Computed values

Calculations on the band of the Hf-O stretch of OH bonded to two Hf (the lower in wavenumber of 2 such; one mode per cell) at the reacting site after the step O-H* + HfBr4 → O-HfBr3* + HBr on hydroxylated (-111)-oriented monoclinic HfO$_2$ surface with 2.3 × 10¹⁴ terminal and 2.3 × 10¹⁴ bridging OH per cm² (1.3 nm² surface cell) with rev-vdW-DF2 (remark: not checked against measurements; the product may have lower forms; less sure, as it couples to atoms that were held) yield an IR intensity per cell from the dynamic dipole normal to the surface of 6.5 km/mol.
With r2SCAN molecular dynamics, we obtain for one impact of a neutral 25 eV Ar atom on unsupported ML h-BN (normal incidence, on a line 0.08 Å from N and 1.38 Å from B, both at the top, slab at 0 K, depth measured down from the highest host atom, negative above it) (remark: one trajectory, not a mean) a slab kinetic energy at 103 fs of 12.47 eV, a slab kinetic energy at 144 fs of 11.59 eV and a slab kinetic energy at 351.3 fs of 9.89 eV.
With RPBE on r2SCAN+rVV10 geometries, we obtain for a short-circuited metal-insulator-metal stack (metal: Pt(111), insulator: wurtzite Al$_{0.67}$Sc$_{0.33}$N(0001)) (8 cation planes thick, ordered alloy with zigzag chains of the rarer cation, fcc Pt strained to fit the film, abrupt single-domain model, polarized from bottom to top, with one added H atom in the layer of cation plane 2 from the bottom, one per 55 Å², neutral cell) (remark: not checked against measurements) an uncorrected formation energy of the extra H referenced to H$_2$ at 0 K of 0.29 eV.
With r2SCAN+rVV10//rev-vdW-DF2, we obtain for the reaction Ir(hfac)(CO)2* → Ir(CF3C(O)CC(CF3)O)(CO)2* + H* on Ir(211) precovered with 7.7 CO per nm² (1.82 nm² cell, hfac: hexafluoroacetylacetonate) (remark: the same calculation in rev-vdW-DF2 missed its lab check on clean surfaces' barriers) an apparent activation energy relative to the gas-phase reactant of -0.82 eV and a TS energy shift, covered minus clean surface, gas-referenced of 2.63 eV.
With r²SCAN, we obtain for vacancy-mediated iridium diffusion in titanium disilicide (space group Fddd) (initial configuration Ir on Si site plus V(Si), ground-state pair has Ir shifted to the Ti site, cell axes a < b < c, element-rich limits at the pure elements or where vacancies form spontaneously, secondary compounds excluded) (remark: this method missed its lab check; diffusion in real samples may be far faster) an activation energy of diffusion with equilibrium vacancies, Ti-rich of 1.70 eV and an activation energy of diffusion with equilibrium vacancies, Si-rich of 2.50 eV.
Calculations on a surface Zr atom (bonded to 6 O, and to C of the adsorbate; 1.8 Å below the adsorbate-free surface's top heavy atom) beside intact adsorbed AlEt3 on hydroxylated monoclinic ZrO2(-111), with 4.5 bridging OH per nm² (coverage 0.75 per nm²) with HSE06 ΔSCF on r2SCAN+rVV10 geometries (remark: its lab check passed, but had no case like this; a bond of the surface opens; less sure, as electrons probably drifted into a level that the hole pulls down; less sure for a transition metal in a compound) yield a Zr 3d5/2 binding energy shift relative to the substrate peak of 0.07 eV.
With rev-vdW-DF2, we obtain for the reaction CH3CCH* → CH3CC* + H* on Al/Ni-terminated NiAl(110) precovered with 5.3 Al(CH3) per nm² (0.94 nm² cell) (remark: the layer rearranges into a higher form than its reference, and a lower one may exist) a transition-state C–H bond length for the bond being broken of 1.56 angstrom, a TS imaginary mode frequency with a frozen slab (absolute value) of 813 cm-1, a q$_{ads}$(TS), net Bader charge of -0.91 e and a zero-point vibrational energy correction to the forward reaction barrier of -0.18 eV.
With HSE06, we obtain for C on O's site next to F on O's site in alpha-Al2O3 (space group R-3c) (charge +1, spin 1, about C1 symmetry) (remark: the ground state is unsure) a total spin population on the Al atoms of 0.21 electrons, a total spin population on the C atoms of 1.42 electrons, a total spin population on the F atoms of 0.00 electrons and a total spin population on the O atoms of 0.37 electrons.
With ωB97M-V//ωB97X-D3(BJ), we obtain for the gas-phase protolysis GeCl3F + HF → GeCl2F2 + HCl (remark: this method missed its lab check on activation energies) an enthalpic barrier at 298 K from infinitely separated reactants along the singlet reaction path of 95.4 kJ mol⁻¹.
Calculations on Ru(dmbd)(CO)$_2$(g) + H$_2$S(g) → RuH(dmbd)(SH)(CO)$_2$(g) (oxidative addition) (dmbd: 2,3-dimethylbutadiene) with ωB97X-D3(BJ) (remark: a species has a lower, rearranged form; the path may end in a higher isomer of the product) yield a partial charge on the product's ruthenium atom (Hirshfeld scheme) of 0.30 e.
With RPBE//rev-vdW-DF2, we obtain for the reaction Co(acac)2* → Co(acac)* + acac* on Co/Si-terminated CoSi(100) precovered with 10.2 H per nm² (1.56 nm² cell, acac: acetylacetonate) (remark: DFT didn't follow the whole path; the reactant is unbound in this method, so this means little) an activation energy (E$_a$) relative to the adsorbed reactant state of 1.27 eV.
Calculations on the reaction Ru(C2H5)Cp(CO)2* → Ru(C2H4)Cp(CO)2* + H* on Ru(10-15) precovered with 1.8 (Cp) per nm² (supercell area of 1.69 nm²) with harmonic transition-state theory on RPBE//rev-vdW-DF2 (remark: the barrier may be far too high, as the path may not begin at the reactant's lowest pose; may be too fast, as any rise to the separated fragments isn't counted) yield a base-10 logarithm of the forward reaction rate constant in s⁻¹ at 200 °C of -0.6, a base-10 logarithm of the forward reaction rate constant in s⁻¹ at 300 °C of 1.7, a base-10 logarithm of the forward reaction rate constant in s⁻¹ at 400 °C of 3.3 and a log10(reaction probability per collision from the gas) at 300 °C, site blocking by the layer ignored of -12.8.
Calculations on the reaction AlI3* → AlI2* + I* on Al-terminated Al3Ti(110) precovered with 10.0 Cl per nm² (1.4 nm² cell) with r2SCAN+rVV10//rev-vdW-DF2 (remark: the same calculation in rev-vdW-DF2 missed its lab check on clean surfaces' barriers; the layer has a lower arrangement that the search missed; the surface itself rearranges; may include the slab's own magnetism; may include a further rebuilding of the surface; it binds differently on the clean surface) yield a TS energy shift, covered minus clean surface, gas-referenced of 2.93 eV.
Calculations on Cl on O's site in amorphous In-Zn oxide (In:Zn = 2:1) (at an O site originally bonded to Zn at 1.87 Å, In at 2.04 Å, Zn at 2.05 Å, Fermi level at the conduction band minimum, against ½Cl2 and ½O2) with HSE06 (relaxed in HSE06) (remark: a learned potential made the glass; not checked against measurements; one site in one model; includes a lasting rearrangement of the glass) yield a formation energy at charge +1 of 0.12 eV.
Calculations on a Ga atom (bonded to 4 N at 1.93 to 1.99 Å; 3.4 Å from the defect's centre; 4.2 Å into the GaN from the interface at the N face (000-1) of GaN) at interstitial H (charge +1; 5.4 Å into the GaN from the interface at the N face (000-1) of GaN) in a stack of Al$_2$SiO$_5$ on (0001) GaN with HSE06 (remark: one small model of the interface) yield a ground-state Ga partial charge from intrinsic atomic orbitals of 0.86 e.
Calculations on H$_2$O$_2$* → OOH* + H* on Rh(111) with 1.3 hfac ligands per nm² preadsorbed (1.57 nm² cell, hfac: hexafluoroacetylacetonate) with optB88-vdW//rev-vdW-DF2 (remark: the same calculation in rev-vdW-DF2 missed its lab check on clean surfaces' barriers; only an estimate, as no saddle converged; a reactant or product has no intact minimum; the clean surface's value is doubtful; the clean surface's cell may differ in width) yield a TS energy shift, covered minus clean surface, gas-referenced of 0.08 eV.
With rev-vdW-DF2, we obtain for the transition state for C diffusion into Si/Ti-terminated TiSi(210) (axes b < c < a, 1.0 C atoms/nm², between its most stable site up to 2.15 Å deep and that 2.15 to 4.3 Å deep) a lower of the two C vibrational frequencies perpendicular to the path (host atoms fixed) of 493 cm-1 and a C vibrational frequency (higher of two transverse modes, frozen lattice) of 858 cm-1.
Calculations on B on Si's site next to S on O's site in alpha-quartz SiO2 (space group P3221) (charge +2, spin 1/2, about C1 symmetry, nucleus: B with 3 O at 1.32 to 1.52 Å, part of the defect, 3.53 Å from the atom with the most spin) with HSE06 (remark: in a test radical the isotropic part was over 25% off the all-electron value) yield a boron-11 hyperfine tensor eigenvalue closest to zero of 0.59 MHz, an intermediate-magnitude principal value of the ¹¹B hyperfine tensor of -1.09 MHz, a largest-magnitude principal value of the ¹¹B hyperfine tensor of -1.35 MHz and a core spin-polarisation contribution to the ¹¹B Fermi contact term of 0.03 MHz.
Calculations on the etch step (*Ge)GeCl3 → *GeCl + GeCl2(g) (GeCl2 leaving; once the site has reacted with 2 HCl) on Ge(111) surface with each topmost Ge atom bonded to one H atom (cell area 1.25 nm²) with rev-vdW-DF2//r2SCAN+rVV10 (remark: r2SCAN+rVV10 missed its lab check on barriers) yield a kinetic barrier of 0.66 eV and an overall energy barrier (largest increase from any state to a subsequent one, including desorption) of 0.78 eV.
Calculations on the reactant complex of the gas-phase protolysis SiH(N(CH3)2)3 + HCl → SiCl(N(CH3)2)3 + H2 (singlet) with ωB97X-D3(BJ) yield a S − S(separated reactants) at 298 K and 1 bar of -134.4 J/(mol K), an additional inter-reactant N–H bond distance of 1.60 angstrom, a N-H MBO (additional reactant–reactant bond) of 0.14 and a Hirshfeld partial charge summed over the first reactant's atoms of 0.16 e.
Calculations on the recoil ejection of MgCl from the surface of Cl-modified MgO(100) (O → 2 Cl, 0.7 per nm²), initially bare (whole-group outward normal kick of MgCl (shared ligands counted), surface bonds 4 Mg-O + 3 Cl-Mg, Mg depth 2.45 Å below the highest atom, 1.41 nm² cell at 0 K) with r²SCAN yield an average Bader charge on the bonded O neighbours prior to recoil of -1.67 e.
Calculations on the decomposition of chemisorbed or physisorbed SiFI$_2$ to surface-bound SiFI and I on Co/Si-terminated CoSi$_2$(110) with RPBE//rev-vdW-DF2 yield an activation energy (E$_a$) relative to the adsorbed reactant state of 0.04 eV.
With r²SCAN, we obtain for the fcc Al bicrystal boundary of Σ3 asymmetric tilt type, (11 11 -7)∥(-1 -1 17), tilt axis [1-10] (remark: this method missed its lab check) an area-normalized excess volume of 0.30 angstrom.
Calculations on CH$_3$O on η2-CuAl(001), Al/Cu termination, axes chosen so that b < c < a with rev-vdW-DF2 yield a q$_{Bader}$(ads) of -0.93 e, a change in work function due to adsorption of one adsorbate per 1.23 nm² of -0.29 eV and a highest harmonic vibrational frequency of the adsorbate of 3008 cm-1.
Calculations on a free-standing (101) film of 6 cation layers cut from anatase (I41/amd) TiO2 (2×1 cell, bare, doped with 2 Gd for Ti and 1 O vacancy per 39 Å² cell, dopants in the outermost cation layer) with one-shot HSE06 on r2SCAN+rVV10 orbitals and geometries (remark: not checked against measurements) yield a solution energy (taking up bixbyite Gd2O3 and giving off rutile TiO2) of 0.691 eV per Gd.
Calculations on an MFM capacitor at V = 0 (film: Pca21 Hf$_{0.5}$Zr$_{0.5}$O$_2$ (001), both electrodes: Mo (110)) (8-cation-layer film, cation-ordered, strained bcc Mo electrodes matching the film, abrupt single domain, cubic fluorite taken as zero polarization, Al in place of Mo in the top electrode's first plane, the top interface at the tail of P) with RPBE on r2SCAN+rVV10 geometries (remark: not checked against measurements; an electrode reconstructed) yield an electric field in the film perpendicular to the interfaces (positive in the polarisation direction) of 1.1 MV/cm.
With HSE06, we obtain for a pair made of a tungsten-for-hafnium substitution and a lanthanum-for-zirconium substitution (WHf–LaZr) in hafnium zirconate (space group Pc) (ordered alloy, ground-state structure in each charge state) (remark: not checked against measurements) an algebraically smallest eigenvalue of P$_{ij}$, the elastic dipole tensor, in the +1 charge state with E$_F$ at the valence-band edge (positive if the crystal expands) of 8.5 eV, an intermediate principal double-force moment of the defect (elastic dipole, positive = expansive), charge +1, Fermi level at the top of the valence band of 12.3 eV and a maximum eigenvalue of the elastic dipole tensor P$_{ij}$ for q = +1 and E$_F$ = E$_{VBM}$ (positive = expansive) of 19.8 eV.
With r2SCAN ΔSCF on r2SCAN+rVV10 geometries, we obtain for a surface F atom (bonded to Al of the adsorbate; 1.0 Å below the adsorbate-free surface's top heavy atom) beside reacted AlEt3 (split into C4H10AlF (with F from the slab, on F) and C2H5 (on Si)) on silicon (100) surface in the 2×1 reconstruction with one fluorine atom bonded to each dimer atom (surface coverage 0.85 nm⁻²) (remark: its lab check passed, but had no case like this; other products may be lower) a binding energy E$_b$ of the fluorine 1s level with respect to the vacuum level of the surface without adsorbates (calibrated to one measured line) of 690.69 eV.
With LDA, we obtain for a (001) superlattice composed of the perovskites SrTiO$_3$ and SrZrO$_3$ (1 then 3 cation planes, unstressed, s.g. Pc, a ≤ b in pseudocubic axes) (remark: not checked against measurements; omits the quantum motion that keeps real SrTiO3 non-polar) an average a-axis polar displacement of titanium atoms of 0.148 angstrom, a mean polar displacement Δ_Ti along b of 0.148 angstrom and a mean polar off-centring of titanium along the c axis of 0.005 angstrom.
With r²SCAN, we obtain for V_Ga near the Al$_2$O$_3$/In$_{0.5}$Ga$_{0.5}$As(110) interface (9.1 Å from interface 2 on the In$_{0.5}$Ga$_{0.5}$As side, lower In$_{0.5}$Ga$_{0.5}$As (110) abutting Al$_2$O$_3$, 4×As coordination) (remark: one site in one model; one charge is only metastable; the same calculation in HSE06 missed its lab check) a defect transition level (-2/-3) above E$_V$ of In$_{0.5}$Ga$_{0.5}$As of 0.35 eV.
Calculations on the etch step (*N)2(*NH)HfF + HF(g) + H2O(g) → (*N)2HfF2···*NH2 + H2O(g) (HF adding across the Hf-N back bond (to *NH), with H2O as the proton's relay; Hf in place of the reacting Si atom; the site also has a dative bond to *NH) on β-Si3N4(0001) with 6.0 NH2 and 6.0 NH per nm² (1.50 nm² cell) with RPBE//r2SCAN+rVV10 (remark: r2SCAN+rVV10 missed its lab check on barriers) yield an activation barrier relative to the adsorbed reactants of 0.69 eV and a backward barrier from a reaction intermediate of 1.05 eV.
With HSE06, we obtain for Sn on As's site in Ga7AlAs8 (space group F-43m) (an ordered alloy, on the 16e site with 4 Ga neighbours at a mean 2.46 Å, with the pure elements as reservoirs) (remark: not checked against measurements) an energy of defect formation with the Fermi level at the gap centre of 1.85 eV, an equilibrium charge state for a mid-gap Fermi level of -1 e, a formation energy at the VBM for charge state 0 of 2.17 eV and a formation energy at the VBM for charge state -1 of 2.59 eV.